At the DD-PBE0 on HSE06 geometries level, the Cl–vacancy complex (Cl_O–V_Al) in alpha-aluminium oxide (charge +1, spin 1/2, about C1 symmetry, nucleus: Al with 5 O at 1.77 to 2.05 Å and 1 Cl at 2.57 Å, 4.8 Å from the atom with the most spin) (remark: the ground state is unsure) shows a ²⁷Al nuclear quadrupole coupling constant (NQCC) of 6.45 MHz and a net spin within the atom's Voronoi cell of 0.008 electrons.

At the r2SCAN on HSE06 geometries level, the H–N complex (H_i–N_i) in wurtzite aluminum nitride (space group P6_3mc) (charge -1, spin 1/2, about Cs symmetry, nucleus: Al with 4 N at 1.76 to 1.92 Å, 1.76 Å from the atom with the most spin) (remark: this charge is never the stable one; the sign means little, as η is near 1) shows a ²⁷Al nuclear quadrupole coupling constant (NQCC) of 9.27 MHz.